Simulation summary

We ran LDA on beta-cristobalite SiO$_{2}$ (space group I$\bar{4}$2d, no. 122) and found that its energy relative to the P41212 structure is -0.33 meV/atom.